Computed values

Crystal  System  Theory  Remark  Energy of the initial state relative to the neutral site alone and H2 in the gas [eV]  Energy of the transition state relative to the neutral site alone and H2 in the gas [eV]  Energy of the final state relative to the neutral site alone and H2 in the gas [eV]
O vacancy near the interface of SiO2 on polar Al0.25Ga0.75N surfaces  1.1 Å into the amorphous SiO2 from interface 2, the N face, (000-1), of Al0.25Ga0.75N against SiO2, total charge 0, reaction: Si-Si + H2 → Si-H + H-Si  HISS  one path at one site in one model; not checked against measurements  0.02  2.65  0.58